Computed values

[r2SCAN ΔSCF on r2SCAN+rVV10 geometries] α-cristobalite SiO2(101) with 4.9 single silanols per nm², O atom (in C3H8O2V; bonded to V) of the adsorbed product of the step O-VO(OiPr)2* → O-VHO(OiPr)* + Me2C=O (earlier: VO(OiPr)3 binds at O-H and loses OiPr as iPrOH), coverage 0.61 per nm² (remark: not checked against measurements; the product may have lower forms): core-level O 1s binding-energy shift (relative to O bonded to V in gaseous VO(OiPr)3) = 0.47 eV, initial-state part of the O 1s shift (relative to O bonded to V in gaseous VO(OiPr)3) = 0.88 eV, final-state (screening) part of the O 1s shift (relative to O bonded to V in gaseous VO(OiPr)3) = -0.41 eV